DFT results

- wz-AlN:Ga,Gd with 16.7% Ga and 16.7% Gd as percentages of all cation sites, stress-free, single Al32Ga8Gd8N48 special quasirandom structure, collective polarization reversal through the hexagonal-BN-like intermediate: r2SCAN c-axis spontaneous polarization, half the polarization change on switching 121.1 μC/cm²
- α-quartz SiO2(0001), bare surface closed by siloxane (Si–O–Si) bridges, with HCl added at 3.5 per nm², recoil ejection of H from the surface, single recoil event of 5.906 eV, outermost H knocked outward at 0° to the surface normal, 1 H-O bond to the substrate, 1.44 nm² supercell at 0 K: r2SCAN molecular dynamics potential energy gain after 1.73 fs 2.31 eV, potential energy gain after 4.29 fs 4.57 eV, potential energy gain after 9.49 fs 5.34 eV, potential energy gain after 16.7 fs 5.51 eV, potential energy gain after 23.25 fs 5.50 eV
- uncovered (111) face of aluminum, surface Al atom (bonded to 6 Al, and to Cl and W of the adsorbate; 0.4 Å above the adsorbate-free surface's top heavy atom; one of 2 alike) beside intact adsorbed WCl5, adsorption density 0.91 nm⁻²: PBEsol ΔSCF on r2SCAN+rVV10 geometries (remark: its lab check passed, but had no case like this; may be in another magnetic state) binding energy of the Al 2p3/2 photoemission line (zero at the Fermi level, calibrated using one measured line) 72.82 eV, Al 2p3/2 relative binding energy (substrate line set to zero) 0.17 eV
- bare θ-TaN(0001), ending in Ta, recoil ejection of N from the surface, kick along the outward normal to the N atom, which has 6 N-Ta bonds to the surface and lies 1.47 Å below the highest atom, 0.89 nm² cell at 0 K: PBEsol on r2SCAN geometries (remark: not checked against measurements) single-point removal energy of neutral N with no geometry optimization 9.93 eV